Task: estimate the harmonic transition-state theory on optB88-vdW//rev-vdW-DF2 result for the reaction CH3CCH* → CH3CC* + H* on Ru(10-15) (remark: the same calculation in rev-vdW-DF2 missed its lab check on barriers).
Answer: log10 of the forward rate constant in s⁻¹ (200 °C) 12.3, log10 of the forward rate constant in s⁻¹ (300 °C) 12.5, log10 of the forward rate constant in s⁻¹ (400 °C) 12.6, log10 of the backward rate constant in s⁻¹ (300 °C, per site at unit coverages) 6.9 and log10 of the reaction probability per collision from the gas (300 °C) 0.0